Computed values

rev-vdW-DF2 predicts that NH2 adsorbed on Ru(0001) has a net charge of the adsorbed species by Bader analysis of -0.33 e, a work function change upon adsorption at one adsorbate per 1.02 nm² of -0.45 eV and a harmonic ν_max of the adsorbate of 3406 cm-1.

r2SCAN+rVV10 predicts that TaF5 adsorbed on bare Mo(110) (coverage 0.89 per nm², intact) (remark: partly dissociated, with a bond stretched by over 18%) has a net charge of the adsorbed species by Bader partitioning of -1.28 e and a ΔΦ of 0.24 eV.

rev-vdW-DF2 gives O3* on Cl-precovered Rh(111), 6.0 Cl nm⁻² (surface cell area 1.01 nm²) (remark: an adsorbed state may be short-lived; it may split as it lands) a net charge of the adsorbed species by Bader analysis of -0.75 e, a Δφ on adsorption of 0.41 eV and a harmonic ν_max of the adsorbate of 787 cm-1.

r2SCAN+rVV10 gives C2H2 on unpassivated, bare Cu(111) (coverage 1.14 × 10¹⁴ cm⁻², molecular state) (remark: some Bader basins are ill defined) a net charge of the adsorbed species by Bader partitioning of -0.71 e.

r2SCAN+rVV10 predicts that SiMe3(OH) adsorbed on bare TiN(100) (coverage 0.86 × 10¹⁴ cm⁻², molecular state) has a net charge of the adsorbed species by Bader partitioning of -0.04 e and a ΔΦ of -0.65 eV.

r2SCAN+rVV10 predicts that MeCHO adsorbed on α-cristobalite SiO2(101) with 4.9 single silanols per nm² (coverage 0.61 × 10¹⁴ cm⁻², molecular state) (remark: at best metastable, as a reacted form is lower in r2SCAN+rVV10) has a net charge of the adsorbed species by Bader partitioning of 0.04 e and a vacuum-level change caused by the adsorbate of -0.43 eV.

rev-vdW-DF2 predicts that the SiH2Cl adsorbate on the Si termination of TiSi2(111) (C54 structure) with an existing titanium adlayer of 17.6 atoms nm⁻² (surface cell area 1.36 nm²) (remark: the program warned about an electronic state; an adsorbed state may be short-lived) has a net charge of the adsorbed species by Bader analysis of -1.49 e, a Δφ on adsorption of 0.28 eV and a harmonic ν_max of the adsorbate of 1724 cm-1.

rev-vdW-DF2 gives the CCC adsorbate on Ir(111) a net charge of the adsorbed species by Bader analysis of -0.77 e, a work function change upon adsorption at one adsorbate per 1.03 nm² of -0.13 eV and a harmonic ν_max of the adsorbate of 1292 cm-1.

r2SCAN+rVV10 predicts that EtOH adsorbed on hydroxylated β-Ga2O3(010), with 5.8 terminal OH and 5.8 bridging OH per nm² (coverage 0.73 × 10¹⁴ cm⁻², molecular state) has a net charge of the adsorbed species by Bader partitioning of 0.05 e and a vacuum-level change caused by the adsorbate of -0.35 eV.

r2SCAN+rVV10 gives SiH2(NHtBu)2 adsorbed on bare Ge(100), with buckled dimers (p(2×2)) (coverage 0.39 × 10¹⁴ cm⁻², molecular state) a net charge of the adsorbed species by Bader partitioning of 0.09 e and a vacuum-level change caused by the adsorbate of -0.69 eV.

r2SCAN+rVV10 predicts that HNEt2 adsorbed on fluorinated α-Al2O3(0001), with 15.3 bridging F per nm² (coverage 0.73 per nm², intact) has a net charge of the adsorbed species by Bader partitioning of 0.03 e and a vacuum-level change caused by the adsorbate of -0.25 eV.

rev-vdW-DF2 gives SiCl(CH3)2 adsorbed on Co(0001) (remark: some starts fell apart, so it may be short-lived) a net charge of the adsorbed species by Bader analysis of 0.01 e, a work function change upon adsorption at one adsorbate per 0.85 nm² of -0.54 eV and a harmonic ν_max of the adsorbate of 3014 cm-1.

r2SCAN+rVV10 gives CH4 adsorbed on Si(100)-(2×1), with one OH and one H on each dimer, and every OH on the same side of the row (coverage 0.85 per nm², intact) a net charge of the adsorbed species by Bader partitioning of 0.00 e and a vacuum-level change caused by the adsorbate of -0.01 eV.

r2SCAN+rVV10 gives pyridine adsorbed on a free monolayer of MoS2 (coverage 0.72 × 10¹⁴ cm⁻², molecular state) a net charge of the adsorbed species by Bader partitioning of 0.02 e and a vacuum-level change caused by the adsorbate of -0.15 eV.